Calculated properties

Task: estimate the GGA-PBEsol result for Co4NiPt3 [Cm] (on the lattice of Co4PdPt3).
Answer: magnetization M 1.16 μ_B/atom

Q: What does rev-vdW-DF2 give for NiAlCl6 [C2/m, #12] ((100) biaxial strain, ε = +4.5%)?
A: The magnetization M is 0.12 μ_B/atom.

Task: estimate the r2SCAN+SOC result for Cs2CrBr6 [Fm-3m, #225] (uniaxial strain ε = +3% along [110]).
Answer: magnetization M 0.28 μ_B/atom

Q: What does LDA give for Rh4NiCu5 [P3m1, #156]?
A: The magnetization M is 0.09 μ_B/atom.

Task: estimate the r²SCAN result for NpSi3 [P4/mmm].
Answer: magnetization M 0.00 μ_B/atom

Q: What does GGA-PBEsol give for CeCo2Ga2 [I4/mmm, #139]?
A: The magnetization M is 0.00 μ_B/atom.

Task: estimate the HSE result for UNi2Ge2 [I4/mmm, #139] (+3% (100) biaxial strain, out-of-plane dimension fixed).
Answer: magnetization M 0.00 μ_B/atom

Task: estimate the GGA-PBEsol result for TiCu2Al [P4/mmm, #123].
Answer: magnetization M 0.16 μ_B/atom

Q: What does HSE give for MnAl [Pm-3m] (+1.6% biaxial strain in the (001) plane)?
A: The magnetization M is 1.85 μ_B/atom.

Q: What does r²SCAN give for Fe2Ir4Pt3 [C2/m, #12] (remark: not the ground state)?
A: The magnetization M is 0.80 μ_B/atom.

Q: What does HSE give for AuFeClBr3 [P1, #1]?
A: The magnetization M is 0.00 μ_B/atom.

Q: What does HSE give for Ca2RhZnO6 [C2/m] (at 2.5 GPa)?
A: The magnetization M is 0.30 μ_B/atom.